Simulation summary

r2SCAN meta-GGA predicts that TbRuSi [Pnma] has a plasma energy of 2.9 eV, a root mean square Fermi speed of 0.27 ×10⁶ m/s, a coupling weighted logarithmic mean phonon energy of 17 meV, a coupling weighted root mean square phonon energy of 22 meV, a lambda times mean square phonon energy of 260 meV² and a phonon energy below which half of lambda lies of 16 meV.

r2SCAN meta-GGA predicts that NaAlSi [P4/nmm] has a plasma energy (a) of 2.0 eV and a plasma energy (c) of 0.33 eV.

r2SCAN meta-GGA gives the niobium germanide Nb5Ge3 [I4/mcm, tetragonal] a plasma energy (a) of 3.8 eV and a plasma energy (c) of 3.7 eV.

r2SCAN meta-GGA gives ThMg2 [Fd-3m] a plasma energy of 3.7 eV, a root mean square Fermi speed of 0.41 ×10⁶ m/s, a coupling weighted logarithmic mean phonon energy of 7.1 meV, a coupling weighted root mean square phonon energy of 11 meV, a lambda times mean square phonon energy of 79 meV² and a phonon energy below which half of lambda lies of 6.5 meV.

r2SCAN meta-GGA predicts that La3Mg3In8 [Immm] has a plasma energy (a) of 3.0 eV, a plasma energy (b) of 3.4 eV and a plasma energy (c) of 2.5 eV.

r2SCAN meta-GGA gives the magnesium nickel silicide Mg2Ni3Si [R-3m, rhombohedral] a plasma energy of 3.8 eV, a root mean square Fermi speed of 0.43 ×10⁶ m/s, a states of both spins at Fermi level of 0.38 per eV per atom, an electron phonon coupling lambda of 0.16, a transport electron phonon coupling of 0.18 and a phonon energy below which half of the transport coupling lies of 23 meV.

r2SCAN meta-GGA gives full-Heusler Ni2ZrIn a plasma energy of 4.2 eV, a root mean square Fermi speed of 0.36 ×10⁶ m/s, a coupling weighted logarithmic mean phonon energy of 11 meV, a coupling weighted root mean square phonon energy of 13 meV, a lambda times mean square phonon energy of 120 meV² and a phonon energy below which half of lambda lies of 11 meV.

r2SCAN meta-GGA gives HfZr4C5 [I4/mmm] a plasma energy of 3.2 eV, a root mean square Fermi speed of 0.62 ×10⁶ m/s, a coupling weighted logarithmic mean phonon energy of 40 meV, a coupling weighted root mean square phonon energy of 50 meV, a lambda times mean square phonon energy of 480 meV² and a phonon energy below which half of lambda lies of 54 meV.

r2SCAN meta-GGA predicts that the Rb-Au compound Rb2Au3 [Immm, orthorhombic] has a plasma energy (a) of 4.5 eV, a plasma energy (b) of 4.8 eV and a plasma energy (c) of 2.1 eV.

r2SCAN meta-GGA predicts that the Zr-Ni-Al compound ZrNi2Al5 [I4/mmm, tetragonal] has a plasma energy (a) of 4.7 eV and a plasma energy (c) of 2.9 eV.

r2SCAN meta-GGA gives the lanthanum bismuth sulfide LaBiS [P4/nmm, tetragonal] a plasma energy of 5.1 eV, a root mean square Fermi speed of 1.49 ×10⁶ m/s, a states of both spins at Fermi level of 0.13 per eV per atom, an electron phonon coupling lambda of 0.25, a transport electron phonon coupling of 0.32 and a phonon energy below which half of the transport coupling lies of 13 meV.

r2SCAN meta-GGA gives the Rh-Al compound Rh2Al5 [P63/mmc, hexagonal] a plasma energy of 2.5 eV, a root mean square Fermi speed of 0.66 ×10⁶ m/s, a states of both spins at Fermi level of 0.09 per eV per atom, an electron phonon coupling lambda of 0.13, a transport electron phonon coupling of 0.13 and a phonon energy below which half of the transport coupling lies of 21 meV.

PBEsol+SOC gives Hf6GaBi2 [P-62m] a plasma energy (a) of 1.2 eV and a plasma energy (c) of 2.9 eV.

PBEsol+SOC predicts that the Sc-Pt compound Sc2Pt [Pnma, orthorhombic] has a plasma energy (a) of 1.5 eV, a plasma energy (b) of 2.1 eV and a plasma energy (c) of 1.8 eV.

PBEsol+SOC gives ZrSiTe [P4/nmm, tetragonal] a plasma energy of 1.8 eV, a root mean square Fermi speed of 0.52 ×10⁶ m/s, a coupling weighted logarithmic mean phonon energy of 19 meV, a coupling weighted root mean square phonon energy of 26 meV, a lambda times mean square phonon energy of 64 meV² and a phonon energy below which half of lambda lies of 26 meV.

r2SCAN meta-GGA predicts that the terbium nickel germanide TbNiGe2 [Cmcm, orthorhombic] has a plasma energy of 4.6 eV, a root mean square Fermi speed of 0.60 ×10⁶ m/s, a states of both spins at Fermi level of 0.40 per eV per atom, an electron phonon coupling lambda of 0.46, a transport electron phonon coupling of 0.48 and a phonon energy below which half of the transport coupling lies of 13 meV.

DFT (PBEsol) gives the zirconium iron germanide ZrFe6Ge6 [P6/mmm, hexagonal] a plasma energy (carriers by spin, each) of 1.5 eV, a states at Fermi level (carriers by spin, each) of 0.31 per eV per atom, an electron phonon coupling lambda (carriers by spin, each) of 0.54 and a transport electron phonon coupling (carriers by spin, each) of 0.56.

r2SCAN meta-GGA predicts that Sc3As2Se [Immm, orthorhombic] has a plasma energy of 4.1 eV, a root mean square Fermi speed of 0.66 ×10⁶ m/s, a states of both spins at Fermi level of 0.30 per eV per atom, an electron phonon coupling lambda of 0.21, a transport electron phonon coupling of 0.26 and a phonon energy below which half of the transport coupling lies of 25 meV.

PBEsol+SOC predicts that the Ba-Bi compound Ba2Bi3 [Immm, orthorhombic] has a plasma energy (a) of 2.2 eV, a plasma energy (b) of 5.1 eV and a plasma energy (c) of 1.1 eV.

r2SCAN meta-GGA gives Sc10Ge3Si3 [P-62m, hexagonal] a plasma energy of 1.7 eV, a root mean square Fermi speed of 0.20 ×10⁶ m/s, a coupling weighted logarithmic mean phonon energy of 21 meV, a coupling weighted root mean square phonon energy of 26 meV, a lambda times mean square phonon energy of 160 meV² and a phonon energy below which half of lambda lies of 23 meV.

r2SCAN meta-GGA gives Heusler Pd2HfIn a plasma energy of 4.6 eV, a root mean square Fermi speed of 0.51 ×10⁶ m/s, a coupling weighted logarithmic mean phonon energy of 6.7 meV, a coupling weighted root mean square phonon energy of 9.2 meV, a lambda times mean square phonon energy of 72 meV² and a phonon energy below which half of lambda lies of 7.3 meV.

r2SCAN meta-GGA gives MoNi4 [I4/m] a plasma energy (a) of 3.0 eV and a plasma energy (c) of 3.8 eV.

r2SCAN meta-GGA predicts that TiP-type HfP [P63/mmc, hexagonal] has a plasma energy of 3.3 eV, a root mean square Fermi speed of 0.52 ×10⁶ m/s, a states of both spins at Fermi level of 0.28 per eV per atom, an electron phonon coupling lambda of 0.26, a transport electron phonon coupling of 0.30 and a phonon energy below which half of the transport coupling lies of 14 meV.

r2SCAN meta-GGA gives the Sc-Mg-Rh-Al compound ScMgRh4Al2 [P4/mmm, tetragonal] a plasma energy (a) of 4.2 eV and a plasma energy (c) of 4.5 eV.

r2SCAN meta-GGA predicts that the copper silicide Cu8Si [I4/mmm, tetragonal] has a plasma energy of 7.5 eV, a root mean square Fermi speed of 0.94 ×10⁶ m/s, a states of both spins at Fermi level of 0.28 per eV per atom, an electron phonon coupling lambda of 0.24, a transport electron phonon coupling of 0.25 and a phonon energy below which half of the transport coupling lies of 18 meV.

r2SCAN meta-GGA gives the Nd-Mg-Pt compound NdMgPt [P-62m, hexagonal] a plasma energy (a) of 3.0 eV and a plasma energy (c) of 4.4 eV.

r2SCAN meta-GGA gives the Lu-Zn-Sn compound LuZnSn2 [P4/nmm, tetragonal] a plasma energy of 5.6 eV, a root mean square Fermi speed of 0.85 ×10⁶ m/s, a coupling weighted logarithmic mean phonon energy of 6.5 meV, a coupling weighted root mean square phonon energy of 10 meV, a lambda times mean square phonon energy of 73 meV² and a phonon energy below which half of lambda lies of 8.0 meV.

r2SCAN meta-GGA predicts that the V-W-Mo compound V2WMo2 [R-3m, rhombohedral] has a plasma energy of 6.0 eV, a root mean square Fermi speed of 0.60 ×10⁶ m/s, a coupling weighted logarithmic mean phonon energy of 24 meV, a coupling weighted root mean square phonon energy of 27 meV, a lambda times mean square phonon energy of 180 meV² and a phonon energy below which half of lambda lies of 28 meV.

r2SCAN meta-GGA predicts that the barium copper antimonide BaCu2Sb2 [P4/nmm, tetragonal] has a plasma energy of 4.5 eV, a root mean square Fermi speed of 0.79 ×10⁶ m/s, a states of both spins at Fermi level of 0.30 per eV per atom, an electron phonon coupling lambda of 0.28, a transport electron phonon coupling of 0.32 and a phonon energy below which half of the transport coupling lies of 11 meV.

r2SCAN meta-GGA gives Sr10Si10O [Immm, orthorhombic] a plasma energy (a) of 2.3 eV, a plasma energy (b) of 1.4 eV and a plasma energy (c) of 1.0 eV.

r2SCAN meta-GGA predicts that the lithium neodymium silicide Li2Nd2Si3 [Cmcm, orthorhombic] has a plasma energy of 1.8 eV, a root mean square Fermi speed of 0.44 ×10⁶ m/s, a coupling weighted logarithmic mean phonon energy of 19 meV, a coupling weighted root mean square phonon energy of 26 meV, a lambda times mean square phonon energy of 110 meV² and a phonon energy below which half of lambda lies of 23 meV.

PBEsol+SOC predicts that La2RhIrB2N2 [P-4m2, tetragonal] has a plasma energy of 3.4 eV, a root mean square Fermi speed of 0.51 ×10⁶ m/s, a coupling weighted logarithmic mean phonon energy of 25 meV, a coupling weighted root mean square phonon energy of 41 meV, a lambda times mean square phonon energy of 530 meV² and a phonon energy below which half of lambda lies of 25 meV.